First-principles data

Q: What does r2SCAN+rVV10 give for sodalite-type Ca$_4$Al$_6$O$_{13}$(100) covered by cubic YPd$_3$(100) (remark: this method failed a lab check: work of separation)?
A: The separation work is 1.45 J m-2.

Task: estimate the r2SCAN+rVV10 result for C2/m MgV2O6(001) on F-43m SiGe(110).
Answer: separation work 0.74 J m-2, minimum distance across the interface d$_{min}$ 1.72 Å and interface dipole Δ -0.28 eV

Q: What does r2SCAN+rVV10 give for half-Heusler VFeSb(110) covered by tetragonal NbP(101) (remark: this method failed a lab check: work of separation)?
A: The separation work is 3.54 J m-2.

Task: estimate the r2SCAN+rVV10 result for tetragonal TlInSe$_2$(110) covered by α2-Ti$_3$Al(0001).
Answer: minimum distance across the interface d$_{min}$ 2.45 Å and interface dipole Δ 0.17 eV

Task: estimate the dielectric-dependent PBE0 result for a-Ga$_{0.7}$Zr$_{0.3}$O$_{1.41}$N$_{0.16}$ on a GaN substrate (remark: a learned potential made the glass).
Answer: calculated E$_g$ of the dielectric 4.690 eV

Task: estimate the r2SCAN+rVV10 with HSE06 band edges result for cubic ScNiBi(110) with a β′-NbRu(101) overlayer (remark: this method failed a lab check: a barrier's change between two metals on one substrate).
Answer: n-type barrier height 0.02 eV and p-type barrier height 0.19 eV

Task: estimate the r2SCAN+rVV10 with HSE06 band edges result for Cu3Au(111) on Na2O(110) (antifluorite structure).
Answer: n-type barrier height 0.98 eV

Q: What does r2SCAN+rVV10 with HSE06 band edges give for orthorhombic La$_3$TaO$_7$(100) on PbFCl-type NdSF(001) (remark: 4f levels left out)?
A: The valence-band offset (La$_3$TaO$_7$ minus NdSF) is -0.82 eV and the conduction-band offset (La$_3$TaO$_7$ minus NdSF) is 2.06 eV.

Task: estimate the r2SCAN+rVV10 with HSE06 band edges result for trigonal Se(10$\bar{1}$0) on chalcopyrite MgGeP$_2$(110).
Answer: valence-band offset (Se minus MgGeP$_2$) 0.46 eV and conduction-band offset (Se minus MgGeP$_2$) -0.05 eV

Q: What does r2SCAN+rVV10 with HSE06 band edges give for tetragonal CdZnTe$_2$(001) [zincblende (100)] on tetragonal BaHfN$_2$(001)?
A: The valence-band offset (CdZnTe$_2$ minus BaHfN$_2$) is -0.07 eV and the conduction-band offset (CdZnTe$_2$ minus BaHfN$_2$) is -0.68 eV.

Q: What does r2SCAN+rVV10 with HSE06 band edges give for Pb(001) on SrO-ended SrTiO$_3$(001)?
A: The n-type barrier height is 1.50 eV.

Q: What does r2SCAN+rVV10 give for Fe(110) on Y$_2$SiO$_5$(001) (remark: this method failed a lab check: a work of adhesion's change between two substrates)?
A: The ideal work of separation (W$_{sep}$) is 1.36 J m-2, the work of adhesion (limited to the metal's work of cohesion) is 1.36 J m-2 and the Young–Dupré contact angle is 122 deg.

Q: What does r2SCAN+rVV10 give for monoclinic Ta$_2$Te$_3$(20$\bar{1}$) covered by hexagonal Ru(0001)?
A: The separation work is 1.51 J m-2, the minimum distance across the interface d$_{min}$ is 2.59 Å and the contact potential across the interface is 0.37 eV.

Task: estimate the r2SCAN+rVV10 result for cubic CoO(100) covered by cubic CoSi(100).
Answer: minimum distance across the interface d$_{min}$ 1.81 Å and interface dipole Δ 1.21 eV

Q: What does r2SCAN+rVV10 give for orthorhombic antiperovskite Sr$_3$SiO(100) covered by tetragonal AlGaAs$_2$(100) [zincblende (110)]?
A: The separation work is 0.87 J m-2, the minimum distance across the interface d$_{min}$ is 2.51 Å and the interface dipole Δ is 2.14 eV.

Q: What does r2SCAN+rVV10 give for face-centered cubic Ag(111) covered by tetragonal TeO$_2$(101) (remark: this method missed its lab check)?
A: The film ε$_∞$,zz (z along the surface normal) is 5.26.